First-principles data

crystal  symmetry  functional  largest principal effective mass of holes [m₀]  VB1–VB2 splitting at the VBM [eV]  smallest vertical gap to the next band up among states near the conduction band edge [eV]  smallest separation ΔE_min to the next band for near-edge hole states [eV]  larger of the average electron and hole effective masses [m₀]  contrast between electron and hole directions
NaCdSb  No. 62  r²SCAN+rVV10  0.75  0.04  0.13  0.00  0.49  25.9